Simulation summary

When interstitial hydrogen in amorphous Ga2O3 (180-atom sample no. 6, Fermi level at the conduction band minimum, against ½H2) is calculated with HSE06 (relaxed in HSE06) (remark: a learned potential made the glass; the activation energy is too high, to judge by measurements), the lowest formation energy plus long-range migration barrier (charge +1) is 1.19 eV. When H_i defect in amorphous In-Ga oxide, cation ratio In:Ga = 1:5 (mean over samples, Fermi level at the conduction band minimum, against ½H2) is calculated with DD-PBE0 (remark: a learned potential made the glass; the activation energy is too high, to judge by measurements), the lowest formation energy plus long-range migration barrier (charge +1) is 1.35 eV. When oxygen vacancy (V_O) in amorphous indium gallium zinc oxide with In:Ga:Zn = 10:1:1 (mean over samples, Fermi level at the conduction band minimum, against ½O2) is calculated with HSE06 (remark: a learned potential made the glass; not checked against measurements), the lowest formation energy plus long-range migration barrier (charge +2) is 2.39 eV. When hydrogen interstitial (H_i) in a-In-Ga-Zn-O with In:Ga:Zn = 2:3:1 (mean over samples, Fermi level at the conduction band minimum, against ½H2) is calculated with HISS (remark: a learned potential made the glass; the activation energy is too high, to judge by measurements), the lowest formation energy plus long-range migration barrier (charge +1) is 0.76 eV. When an O vacancy in amorphous In-Ga oxide (In:Ga = 1:1) (180-atom sample no. 8, Fermi level at the conduction band minimum, against ½O2) is calculated with HSE06 (relaxed in HSE06) (remark: a learned potential made the glass; not checked against measurements), the lowest formation energy plus long-range migration barrier (charge +2) is 3.70 eV. When H interstitial in amorphous InGaZnO4 (cooling rate 270 K/ps) (168-atom sample no. 1, Fermi level at the conduction band minimum, against ½H2) is calculated with HISS (remark: a learned potential made the glass; the activation energy is too high, to judge by measurements), the lowest formation energy plus long-range migration barrier (charge +1) is 0.89 eV. When H_i defect in amorphous In-Zn oxide, cation ratio In:Zn = 1:2 (mean over samples, Fermi level at the conduction band minimum, against ½H2) is calculated with r²SCAN (remark: a learned potential made the glass; the activation energy is too high, to judge by measurements), the lowest formation energy plus long-range migration barrier (charge +1) is -0.12 eV. When hydrogen interstitial (H_i) in a-In-Ga-Zn-O with In:Ga:Zn = 5:1:3 (168-atom sample no. 3, Fermi level at the conduction band minimum, against ½H2) is calculated with HISS (remark: a learned potential made the glass; the activation energy is too high, to judge by measurements), the lowest formation energy plus long-range migration barrier (charge +1) is 0.42 eV. We ran HSE06 (relaxed in HSE06) on an O vacancy in amorphous In-Ga-Zn oxide (In:Ga:Zn = 3:1:1) (168-atom sample no. 8, Fermi level at the conduction band minimum, against ½O2) (remark: a learned potential made the glass; not checked against measurements) and found that its lowest formation energy plus long-range migration barrier (charge +2) is 2.77 eV. We ran HISS on O-vacancy defect in an a-In-Zn-O film composition of In:Zn = 5:1 (atomic) (mean over samples, Fermi level at the conduction band minimum, against ½O2) (remark: a learned potential made the glass; not checked against measurements) and found that its lowest formation energy plus long-range migration barrier (charge +2) is 3.28 eV. We ran HSE06 (relaxed in HSE06) on oxygen vacancy (V_O) in amorphous indium gallium zinc oxide with In:Ga:Zn = 2:1:2 (mean over samples, Fermi level at the conduction band minimum, against ½O2) (remark: a learned potential made the glass; not checked against measurements) and found that its lowest formation energy plus long-range migration barrier (charge +2) is 3.21 eV. When hydrogen interstitial (H_i) in a-In-Ga-Zn-O with In:Ga:Zn = 4:2:3 (mean over samples, Fermi level at the conduction band minimum, against ½H2) is calculated with DD-PBE0 (remark: a learned potential made the glass; the activation energy is too high, to judge by measurements), the lowest formation energy plus long-range migration barrier (charge +1) is 0.54 eV. When interstitial hydrogen in amorphous In2O3 (mean over samples, Fermi level at the conduction band minimum, against ½H2) is calculated with r²SCAN (remark: a learned potential made the glass; the activation energy is too high, to judge by measurements), the lowest formation energy plus long-range migration barrier (charge +1) is -0.47 eV. When H_i defect in amorphous In-Ga oxide, cation ratio In:Ga = 1:2 (180-atom sample no. 5, Fermi level at the conduction band minimum, against ½H2) is calculated with DD-PBE0 (remark: a learned potential made the glass; the activation energy is too high, to judge by measurements), the lowest formation energy plus long-range migration barrier (charge +1) is 1.06 eV. When oxygen vacancy (V_O) in amorphous indium gallium zinc oxide with In:Ga:Zn = 1:2:1 (171-atom sample no. 8, Fermi level at the conduction band minimum, against ½O2) is calculated with HSE06 (remark: a learned potential made the glass; not checked against measurements; the highest saddle's energy is only estimated; corrected for the glass's own relaxation), the lowest formation energy plus long-range migration barrier (charge +2) is 4.02 eV. We ran HSE06 on hydrogen interstitial (H_i) in a-In-Ga-Zn-O with In:Ga:Zn = 1:4:1 (174-atom sample no. 3, Fermi level at the conduction band minimum, against ½H2) (remark: a learned potential made the glass; the activation energy is too high, to judge by measurements) and found that its lowest formation energy plus long-range migration barrier (charge +1) is 0.94 eV. We ran HSE06 on O-vacancy defect in an a-In-Zn-O film composition of In:Zn = 1:5 (atomic) (150-atom sample no. 6, Fermi level at the conduction band minimum, against ½O2) (remark: a learned potential made the glass; not checked against measurements) and found that its lowest formation energy plus long-range migration barrier (charge +2) is 3.08 eV. We ran r²SCAN on interstitial H in amorphous In-Ga-Zn oxide (In:Ga:Zn = 1:3:6) (154-atom sample no. 6, Fermi level at the conduction band minimum, against ½H2) (remark: a learned potential made the glass; the activation energy is too high, to judge by measurements) and found that its lowest formation energy plus long-range migration barrier (charge +1) is 0.23 eV. We ran HSE06 on interstitial H in amorphous Ga-Zn oxide (Ga:Zn = 5:1) (174-atom sample no. 4, Fermi level at the conduction band minimum, against ½H2) (remark: a learned potential made the glass; the activation energy is too high, to judge by measurements) and found that its lowest formation energy plus long-range migration barrier (charge +1) is 1.21 eV. We ran HSE06 on hydrogen interstitial (H_i) in a-In-Ga-Zn-O with In:Ga:Zn = 3:1:2 (168-atom sample no. 1, Fermi level at the conduction band minimum, against ½H2) (remark: a learned potential made the glass; the activation energy is too high, to judge by measurements) and found that its lowest formation energy plus long-range migration barrier (charge +1) is -0.26 eV. When hydrogen interstitial (H_i) in a-In-Ga-Zn-O with In:Ga:Zn = 5:1:6 (162-atom sample no. 2, Fermi level at the conduction band minimum, against ½H2) is calculated with r²SCAN (remark: a learned potential made the glass; the activation energy is too high, to judge by measurements), the lowest formation energy plus long-range migration barrier (charge +1) is -0.33 eV. We ran HSE06 (relaxed in HSE06) on an O vacancy in amorphous In-Ga oxide (In:Ga = 2:1) (180-atom sample no. 5, Fermi level at the conduction band minimum, against ½O2) (remark: a learned potential made the glass; not checked against measurements; corrected for the glass's own relaxation) and found that its lowest formation energy plus long-range migration barrier (charge +2) is 2.32 eV. When hydrogen interstitial (H_i) in a-In-Ga-Zn-O with In:Ga:Zn = 2:1:1 (171-atom sample no. 1, Fermi level at the conduction band minimum, against ½H2) is calculated with HISS (remark: a learned potential made the glass; the activation energy is too high, to judge by measurements), the lowest formation energy plus long-range migration barrier (charge +1) is 0.51 eV. We ran HSE06 (relaxed in HSE06) on O-vacancy defect in an a-Ga-Zn-O film composition of Ga:Zn = 1:1 (atomic) (162-atom sample no. 4, Fermi level at the conduction band minimum, against ½O2) (remark: a learned potential made the glass; not checked against measurements; corrected for the glass's own relaxation) and found that its lowest formation energy plus long-range migration barrier (charge +2) is 5.02 eV.